GFN1-xTB (tight binding) run on Cu7Si in Fm-3m, +1% uniaxial strain along [110] finished: total energy per atom referenced to zero strain = 0.229 meV atom⁻¹, tension-positive uniaxial stress = 0.535 GPa
PBEsol run on CsPb2RbSTe2 in #8, sheared by +5.4% between the [001] and [010] axes finished: total energy per atom referenced to zero strain = 1.958 meV atom⁻¹, shearing stress = 0.231 GPa
SevenNet-l3i5 (machine-learned potential) run on CaMgO2 in #166, (0001) plane strained biaxially by -2.4%, remaining dimensions unchanged finished: total energy per atom referenced to zero strain = 12.30 meV atom⁻¹, average in-plane normal stress (+ tensile, − compressive) = -7.313 GPa
r2SCAN run on greenockite (CdS), -2.25% [1-100] uniaxial strain, lateral dimensions fixed finished: total energy per atom referenced to zero strain = 3.424 meV atom⁻¹, tension-positive uniaxial stress = -1.924 GPa
r2SCAN run on NOP in #9, +3% (001) biaxial strain finished: total energy per atom referenced to zero strain = 4.941 meV atom⁻¹, average in-plane normal stress (+ tensile, − compressive) = 2.496 GPa
rVV10 run on I2Sr2Te in #164, +1% (0001) biaxial strain finished: total energy per atom referenced to zero strain = 0.881 meV atom⁻¹, average in-plane normal stress (+ tensile, − compressive) = 0.332 GPa
GFN1-xTB (tight binding) run on B7P2As3Sb2 in R3m, +2.4% biaxial strain in the (11-20) plane finished: total energy per atom referenced to zero strain = 16.63 meV atom⁻¹, average in-plane normal stress (+ tensile, − compressive) = 7.775 GPa
r2SCAN run on bcc Na, -0.75% (111) biaxial strain (remark: doubtful: the k-mesh, or the interpolation on it, may be too coarse) finished: total energy per atom referenced to zero strain = 0.133 meV atom⁻¹
SevenNet-l3i5 (machine-learned potential) run on IrNi5 in #65, -0.75% (010) biaxial strain finished: total energy per atom referenced to zero strain = 0.942 meV atom⁻¹, average in-plane normal stress (+ tensile, − compressive) = -1.800 GPa
r2SCAN run on GaIn3S3Se in #6, -3% (001) biaxial strain finished: total energy per atom referenced to zero strain = 8.331 meV atom⁻¹, average in-plane normal stress (+ tensile, − compressive) = -1.911 GPa
r2SCAN run on BaSr2CaO4 in Cmmm, -0.8% biaxial strain in the (001) plane finished: total energy per atom referenced to zero strain = 1.251 meV atom⁻¹, average in-plane normal stress (+ tensile, − compressive) = -1.470 GPa
MACE-MPA-0 (machine-learned potential) run on Ag10PtAu in Fmmm, +1.5% biaxial strain in the (100) plane finished: total energy per atom referenced to zero strain = 3.772 meV atom⁻¹, average in-plane normal stress (+ tensile, − compressive) = 2.239 GPa
Stillinger-Weber (force field) run on HgTe2Zn in #115, +3% (001) biaxial strain finished: total energy per atom referenced to zero strain = 10.64 meV atom⁻¹, average in-plane normal stress (+ tensile, − compressive) = 1.802 GPa
PET-OMat-S (machine-learned potential) run on CoF6Sr in #166, +0.75% uniaxial strain parallel to [1-100] finished: total energy per atom referenced to zero strain = 0.070 meV atom⁻¹, tension-positive uniaxial stress = 0.191 GPa
PBEsol run on MgTe in #216, -1.2% uniaxial strain parallel to [001] finished: total energy per atom referenced to zero strain = 0.291 meV atom⁻¹, tension-positive uniaxial stress = -0.228 GPa
PET-OMAD-S (machine-learned potential) run on Ge2N4Si in #74, (001) plane strained biaxially by -2.25%, remaining dimensions unchanged finished: total energy per atom referenced to zero strain = 18.83 meV atom⁻¹, average in-plane normal stress (+ tensile, − compressive) = -14.96 GPa